Formula, Space group, Functional, E_hull [meV per atom], Cohesive energy per atom [eV atom⁻¹], Density [g/cm3]
Cr2ScAgO8, "I-4m2, no. 119", r2SCAN, 35, 5.05, 4.32